Computed values

| crystal | case | method | remark | result |
|---|---|---|---|---|
| aqueous Si-N bond-breaking etch reaction between two HF molecules and the Si(NHSiH3)F2-NHSiH3 cluster model of SiN_x | 3 further explicit waters, etchant at 1 mol/L, its parts already together, associative path | ωB97M-V/C-PCM//B3LYP-D4 | this method missed its lab check; in ωB97M-V/SMD it lies below a neighboring minimum, so is no barrier from that side | TS2 free energy referenced to the free reactants (H-transfer step, T = 25 °C) 23.7 kJ/mol; Gibbs free energy of TS3 (H transfer) relative to the separated reactants at 25 °C 13.6 kJ/mol; Gibbs free energy of TS4 (Si–O bond formation) relative to the separated reactants at 25 °C 24.1 kJ/mol |
| aqueous cleavage of the Si-O bond of Si(OH)2-O in the ring Si(OH)2O(SiH2O)3 (a cluster model of SiO2) by HF with H3PO4 | 3 further explicit waters, etchant at 1 mol/L, its parts already together, associative path | ωB97M-V/C-PCM//B3LYP-D4 | this method missed its lab check; in ωB97M-V/SMD it lies below a neighboring minimum, so is no barrier from that side | Gibbs free energy of TS2 (Si–O bond cleavage with H transfer) relative to the separated reactants at 25 °C 54.1 kJ/mol |
| wet-etch step in which HF2⁻ breaks the Ge-Ge bond of Ge(OH)-Ge at a corner of a ten-atom germanium cluster terminated by H (cluster model of the (111) Ge face), in aqueous solution | 3 further explicit waters, etchant at 1 mol/L, associative path | r²SCAN-D4/SMD//B3LYP-D4 | this method missed its lab check; no saddle was found, so a constrained structure stands in for it | free energy of the second transition state (Ge–Ge bond breaking with hydrogen transfer) with respect to the isolated reactants at 25 °C 111.8 kJ/mol |
| the aqueous cleavage of the Sn-O bond of Sn(OH)-OSnOH (a cluster model of SnO) by HF | 3 further explicit waters, etchant at 1 mol/L, a path on which the metal first binds the new group | PBE0-D3(BJ)/SMD//B3LYP-D4 | this method missed its lab check; no saddle was found, so a constrained structure stands in for it; includes the metal's uptake of water; the metal may hold too few waters; forms with a further bridge, which can be much lower, were left out | Gibbs free energy change ΔG on going from the separated reactants to the second TS (Sn–O scission) at 25 °C -75.9 kJ/mol |
| water-induced Si–N bond scission in aqueous SiF3-N(CH3)2 (a molecular model of SiCN) | 3 further explicit waters, in pure water, associative path | LC-ωPBE-D3(BJ)/SMD//B3LYP-D4 | this method missed its lab check; in ωB97M-V/SMD it lies below a neighboring minimum, so is no barrier from that side; a structure keeps a stray imaginary mode | TS2 free energy referenced to the free reactants (H-transfer step, T = 25 °C) 25.0 kJ/mol |
| aqueous-phase oxidation of the germanium–hydrogen bond of Ge(GeH3)2F-H, a cluster representing germanium, by peroxyacetic acid | 3 further explicit waters, etchant at 1 mol/L, multistep oxidation | ωB97M-V/C-PCM//B3LYP-D4 | this method missed its lab check; probably too high, as this functional overestimates saddles with a long O-O bond | Gibbs energy of the second transition state relative to the separated reactants (Ge-O forms, H-O forms, Ge-H breaks and O-O breaks, 25 °C) 130.9 kJ/mol |
| breaking of the Ge-O bond in a cluster model of SiGe oxide, Ge(OH)3-OSiH3, on reaction with H3PO4 in the aqueous phase | 2 further explicit waters, etchant at 1 mol/L, associative path | ωB97M-V/C-PCM//B3LYP-D4 | this method missed its lab check; in ωB97M-V/SMD it lies below a neighboring minimum, so is no barrier from that side | TS2 free energy referenced to the free reactants (H-transfer step, T = 25 °C) 32.6 kJ/mol |
| aqueous cleavage of the Ge-Ge bond of Ge(OGeH3)3-GeH3 (a cluster model of germanium under its native oxide) by F⁻ | 3 further explicit waters, etchant at 1 mol/L, associative path | PBE0-D3(BJ)/SMD//B3LYP-D4 | this method missed its lab check; no saddle was found, so a constrained structure stands in for it | relative Gibbs energy of TS2 (Ge-Ge cleavage, 25 °C, separated reactants = 0) 140.4 kJ/mol |
| the aqueous cleavage of the Sn-O bond of SnF3-OSi(OH)3 (a cluster model of a silicate of Sn) by H3PO4 | 3 further explicit waters, etchant at 1 mol/L, a path on which the metal first binds the new group | ωB97M-V/SMD//B3LYP-D4 | this method missed its lab check; in ωB97M-V/SMD it lies below a neighboring minimum, so is no barrier from that side; includes the metal's uptake of water; the metal may hold too few waters; forms with a further bridge, which can be much lower, were left out | TS2 free energy referenced to the free reactants (H-transfer step, T = 25 °C) -118.9 kJ/mol |
| HCl-mediated Al–O bond scission in the Al2O3 model cluster Al(OH)2(H2O)-OAl(OH)2(H2O) in water | 3 further explicit waters, etchant at 1 mol/L, its parts already together, a path on which the metal first binds the new group | DLPNO-CCSD(T)/CBS//B3LYP-D4 plus ωB97M-V/SMD solvation | this method missed its lab check; the vibrations don't confirm a saddle; includes the metal's uptake of water; the metal may hold too few waters; forms with a further bridge, which can be much lower, were left out | Gibbs free energy change ΔG on going from the separated reactants to the second TS (Al–O scission) at 25 °C -3.8 kJ/mol |
| the aqueous cleavage of the Ge-O bond of Ge(OH)3-OGe(OH)3 (a cluster model of GeO2) by HF | 1 further explicit water, etchant at 1 mol/L, associative path | ωB97M-V/C-PCM//B3LYP-D4 | this method missed its lab check; in ωB97M-V/SMD it lies below a neighboring minimum, so is no barrier from that side | TS2 free energy referenced to the free reactants (H-transfer step, T = 25 °C) 15.9 kJ/mol |
| reaction of the OH⁻ anion with Si(GeH3)(SiH3)(OH)–GeH3 (model compound for SiGe) that cleaves the Si–Ge linkage in water | 3 further explicit waters, etchant at 1 mol/L, associative path | r²SCAN-D4/SMD//B3LYP-D4 | this method missed its lab check; no saddle was found, so a constrained structure stands in for it | Gibbs free energy change ΔG on going from the separated reactants to the second TS (Si–Ge scission) at 25 °C 17.1 kJ/mol |
| aqueous-phase Si-C oxidation of Si(OH)2F-CH2SiH3 (cluster model of either SiC or SiCO) by H2SO5 | 3 further explicit waters, etchant at 1 mol/L, its parts already together, multistep oxidation | ωB97M-V/SMD//B3LYP-D4 | this method missed its lab check; probably too high, as this functional overestimates saddles with a long O-O bond | Gibbs energy of the second transition state relative to the separated reactants (C-O forms, Si-C breaks, O-O breaks and 2 H transfers, 25 °C) 141.0 kJ/mol |
| oxidation of the Ge-Ge bond of cluster-model germanium, GeH(OH)2-GeH3, by H2O2 with added HCl in water | 3 further explicit waters, etchant at 1 mol/L, its parts already together, multistep oxidation | ωB97M-V/SMD//B3LYP-D4 | this method missed its lab check; probably too high, as this functional overestimates saddles with a long O-O bond | Gibbs free energy of TS2 (Ge–O formation, Ge–Ge and O–O cleavage, H transfer) relative to the separated reactants at 25 °C 141.0 kJ/mol |
| aqueous cleavage of the Si-O bond of Si-OH at a bridgehead of the cage Si(OSiH2O)3SiH (a cluster model of SiO2) by H3PO4 | 3 further explicit waters, etchant at 1 mol/L, associative path | LC-ωPBE-D3(BJ)/SMD//B3LYP-D4 | this method missed its lab check; in ωB97M-V/SMD it lies below a neighboring minimum, so is no barrier from that side | TS2 free energy referenced to the free reactants (H-transfer step, T = 25 °C) 53.0 kJ/mol |
| the aqueous cleavage of the Si-O bond of SiF3-OSi(OH)3 (a cluster model of SiO2) by H3PO4 | no further explicit waters, etchant at 1 mol/L, associative path | LC-ωPBE-D3(BJ)/SMD//B3LYP-D4 | this method missed its lab check; in ωB97M-V/SMD it lies below a neighboring minimum, so is no barrier from that side | TS2 free energy referenced to the free reactants (H-transfer step, T = 25 °C) 38.5 kJ/mol |
| the aqueous oxidation of the Ga-P bond of Ga(OH)2(H2O)-PH2 (a cluster model of GaP) by Br2 | 3 further explicit waters, etchant at 1 mol/L, multistep oxidation | r²SCAN-D4/SMD//B3LYP-D4 | this method missed its lab check; no saddle was found, so a constrained structure stands in for it; includes the metal's uptake of water; the metal may hold too few waters | Gibbs free energy change ΔG on going from the separated reactants to the second TS (Ga–P scission) at 25 °C -163.8 kJ/mol |
| NH4⁺-assisted Si–Ge cleavage by aqueous HF2⁻ in the SiH(GeH3)2-GeH3 model of SiGe | 3 further explicit waters, etchant at 1 mol/L, its parts already together, associative path | PBE0-D3(BJ)/SMD//B3LYP-D4 | this method missed its lab check; no saddle was found, so a constrained structure stands in for it; in ωB97M-V/SMD it lies below a neighboring minimum, so is no barrier from that side | Gibbs free energy of TS2 (Si–Ge bond cleavage with H transfer) relative to the separated reactants at 25 °C 96.9 kJ/mol |
| aqueous cleavage of the Si-O bond of Si(SiH3)3-OH (a cluster model of silicon) by F⁻ | 3 further explicit waters, etchant at 1 mol/L, associative path | PBE0-D3(BJ)/SMD//B3LYP-D4 | this method missed its lab check; in ωB97M-V/SMD it lies below a neighboring minimum, so is no barrier from that side | free energy of the second transition state (Si–O bond breaking and 2 hydrogen transfers) with respect to the isolated reactants at 25 °C 83.2 kJ/mol |
| wet etching of the Si-N bond in SiF2-NH of the ring cluster SiF2NH(SiH2NH) (silicon nitride model) by HF and H3O⁺ | 3 further explicit waters, etchant at 1 mol/L, its parts already together, associative path | ωB97M-V/SMD//B3LYP-D4 | this method missed its lab check; in ωB97M-V/SMD it lies below a neighboring minimum, so is no barrier from that side; a structure keeps a stray imaginary mode | Gibbs free energy change ΔG on going from the separated reactants to the second TS (Si–N scission) at 25 °C -85.4 kJ/mol |
| the aqueous cleavage of the Si-C bond of SiF3-CH3 (a cluster model of a low-k organosilicate) by F⁻ | 1 further explicit water, etchant at 1 mol/L, associative path | LC-ωPBE-D3(BJ)/SMD//B3LYP-D4 | this method missed its lab check; with so few waters the separated reactants lie too high, so the etchant seems too reactive | ΔG(separated reactants → transition state 2) for forming the Si–O bond at 25 °C -2.3 kJ/mol |
| reaction of the H2PO4⁻ anion with Sn(OH)3–OSn(OH)3 (model compound for SnO2) that cleaves the Sn–O linkage in water | 3 further explicit waters, etchant at 1 mol/L, a path on which the metal first binds the new group | PBE0-D3(BJ)/SMD//B3LYP-D4 | this method missed its lab check; no saddle was found, so a constrained structure stands in for it; includes the metal's uptake of water; the metal may hold too few waters; forms with a further bridge, which can be much lower, were left out | Gibbs free energy change ΔG on going from the separated reactants to the second TS (Sn–O scission) at 25 °C -71.2 kJ/mol |
| oxidation of the Ge–Ge bond in the germanium cluster model Ge(GeH3)(OH)F–GeH3 by HO2⁻ in aqueous solution | 3 further explicit waters, etchant at 1 mol/L, multistep oxidation | ωB97M-V/SMD//B3LYP-D4 | this method missed its lab check; probably too high, as this functional overestimates saddles with a long O-O bond | relative Gibbs energy of TS2 at 25 °C (forming Ge–O, breaking Ge–Ge and O–O, separated reactants = 0) 60.8 kJ/mol |
| Hf–O bond cleavage by HCl in the hafnium silicate cluster model HfF3-OSi(OH)3 in aqueous solution | 3 further explicit waters, etchant at 1 mol/L, its parts already together, a path on which the metal first binds the new group | r²SCAN-D4/SMD//B3LYP-D4 | this method missed its lab check; in ωB97M-V/SMD it lies below a neighboring minimum, so is no barrier from that side; includes the metal's uptake of water; the metal may hold too few waters; forms with a further bridge, which can be much lower, were left out | TS2 free energy referenced to the free reactants (H-transfer step, T = 25 °C) -70.0 kJ/mol |